Calculated properties

Mg5Tl3 (space group P63/mcm) was studied in r2SCAN meta-GGA, where its density equals 6.37 g/cm3, its cohesive energy E<sub>c</sub> equals 1.88 eV atom⁻¹ and its total density of states (TDOS) at E<sub>F</sub> equals 0.399 per eV per atom.